Relaxed structures from a DFT study of the reaction Al(N(CH3)2)3* → Al(N(CH3)2)2* + N(CH3)2* on Al/Ni-terminated NiAl(110) precovered with 2.4 dmap per nm²

They can include metastable forms and reference structures, such as a clean host or a free molecule. Learned potentials proposed many of the starting structures, and made any amorphous part.

A slab (Al56C20H48N4Ni56O4), relaxed in rev-vdW-DF2 with the first 56 atoms held:
188
Lattice="14.112 0 0 -4.704 11.6418 0 0 0 27.5" pbc="T T F"
Ni 0 0 6
Ni 7.056 0 6
Al 4.704 0.832 6
Al 11.76 0.832 6
Ni 2.352 1.663 6
Ni 9.408 1.663 6
Al 0 2.495 6
Al 7.056 2.495 6
Ni 4.704 3.326 6
Ni 11.76 3.326 6
Al 2.352 4.158 6
Al 9.408 4.158 6
Ni 0 4.989 6
Ni 7.056 4.989 6
Al -2.352 5.821 6
Al 4.704 5.821 6
Ni 2.352 6.652 6
Ni 9.408 6.652 6
Al 0 7.484 6
Al 7.056 7.484 6
Ni -2.352 8.316 6
Ni 4.704 8.316 6
Al 2.352 9.147 6
Al 9.408 9.147 6
Ni 0 9.979 6
Ni 7.056 9.979 6
Al -2.352 10.81 6
Al 4.704 10.81 6
Ni 3.528 0 8.037
Ni 10.584 0 8.037
Al 1.176 0.832 8.037
Al 8.232 0.832 8.037
Ni 5.88 1.663 8.037
Ni 12.936 1.663 8.037
Al 3.528 2.495 8.037
Al 10.584 2.495 8.037
Ni 1.176 3.326 8.037
Ni 8.232 3.326 8.037
Al -1.176 4.158 8.037
Al 5.88 4.158 8.037
Ni 3.528 4.989 8.037
Ni 10.584 4.989 8.037
Al 1.176 5.821 8.037
Al 8.232 5.821 8.037
Ni -1.176 6.652 8.037
Ni 5.88 6.652 8.037
Al 3.528 7.484 8.037
Al 10.584 7.484 8.037
Ni 1.176 8.316 8.037
Ni 8.232 8.316 8.037
Al -1.176 9.147 8.037
Al 5.88 9.147 8.037
Ni -3.528 9.979 8.037
Ni 3.528 9.979 8.037
Al 1.176 10.81 8.037
Al 8.232 10.81 8.037
Al 11.775 0.83 10.025
Ni 2.369 1.666 10.043
Al 7.074 2.496 10.035
Ni 4.697 3.305 10.017
Al 9.41 4.159 10.038
Ni -0.006 4.986 10.041
Ni 7.04 5.009 10.006
Al 11.745 5.799 10.048
Ni 9.395 6.667 10.026
Ni -2.357 8.296 10.018
Ni 4.684 8.303 10.045
Ni 7.08 9.964 10.002
Al -2.346 10.79 10.035
Al 4.717 10.821 10.041
Ni -4.684 11.621 10.014
Ni 7.059 0.001 10.067
Al 4.709 0.822 10.074
Al 0 2.495 10.07
Al 2.352 4.152 10.059
Al 4.692 5.819 10.055
Ni 2.362 6.654 10.148
Al 0.009 7.479 10.069
Al 7.051 7.482 10.058
Al 2.359 9.142 10.058
Al 9.415 9.142 10.067
Ni 0.038 9.989 10.106
Ni 9.432 1.672 10.197
Ni 11.749 3.31 10.193
Ni 12.94 1.571 11.939
Ni 5.918 1.673 11.933
Ni 8.216 3.4 11.924
Ni 3.56 4.93 11.948
Ni 10.495 5.03 11.947
Ni -1.214 6.603 11.947
Ni 3.541 9.974 11.938
Ni -1.202 11.617 11.938
Ni 5.979 11.613 11.92
Ni 1.217 3.314 11.993
Ni 5.842 6.645 11.975
Ni 8.237 8.306 11.982
Ni 1.171 8.407 11.962
Ni -3.512 9.977 11.982
Al 1.174 0.818 12.134
Al 5.873 4.153 12.126
Al -1.204 9.117 12.129
Al 5.91 9.151 12.076
Al 1.161 5.765 12.211
Al 8.191 5.845 12.181
Al 10.581 7.492 12.184
Al 8.266 10.776 12.208
Al 8.263 0.813 12.267
Al -1.173 4.138 12.266
Al 3.551 2.439 12.465
Al 10.545 2.453 12.533
Al 3.623 7.543 12.637
Al 1.222 10.837 12.565
O 1.961 6.941 13.515
O 11.739 3.455 13.659
O 9.229 1.577 13.766
H -0.985 11.371 14.243
O 1.024 10.888 14.363
H 5.66 1.668 14.547
H 7.392 3.307 14.634
H 4.344 10.073 14.648
H 5.848 9.099 14.72
N 3.662 2.219 14.753
N 4.053 7.988 14.844
H 0.03 8.277 14.837
H 4.909 3.914 14.884
H 3.155 4.248 14.861
H -0.314 6.537 14.901
C -0.122 11.482 14.946
H 2.113 0.774 14.968
H 7.759 0.855 15.013
H -0.632 2.212 14.987
H 1.597 2.476 14.965
H -0.147 3.916 14.984
H 5.754 6.753 14.952
C 1.779 7.042 14.952
C 8.601 1.57 15.091
C 11.838 3.56 15.109
H 10.391 5.165 15.116
H 2.3 9.12 15.095
C 4.827 9.209 15.121
C 4.8 1.35 15.16
C 2.371 1.783 15.316
C 3.931 3.573 15.253
H -2.05 5.719 15.264
H 4.218 5.928 15.271
C 0.336 7.327 15.297
C 8.083 2.962 15.419
H 2.081 6.065 15.376
C 4.773 6.851 15.441
C 2.704 8.148 15.426
H 11.171 2.788 15.515
C -0.822 3.188 15.474
H 8.913 3.68 15.47
C 11.366 4.928 15.57
H 10.396 0.508 15.652
H -0.83 9.751 16.061
C 9.567 1.028 16.163
H 5.033 1.559 16.225
H 4.882 9.371 16.21
C -0.471 10.77 16.252
H 2.395 1.802 16.422
H 7.563 2.973 16.389
H 3.928 3.588 16.361
H 0.204 7.392 16.389
H 4.908 7.009 16.529
H 2.759 8.155 16.534
H 10.005 1.884 16.728
H 11.258 4.951 16.666
H -1.255 11.308 16.806
N -0.444 3.087 16.872
H 0.509 4.946 16.938
H 0.427 10.71 16.89
N 8.963 0.082 17.103
H 7.014 0.88 17.117
H 12.762 1.214 17.088
H 6.124 10.835 17.505
C -0.129 4.313 17.573
C 12.901 2.146 17.658
C 7.819 0.624 17.817
H -1.012 4.917 17.878
H 11.894 2.519 17.955
C 5.265 11.261 18.047
H 8.074 1.532 18.415
H 0.434 4.071 18.49
H 2.727 11.503 18.509
H -0.666 1.905 18.585
H 10.35 0.437 18.701
H 4.838 10.48 18.695
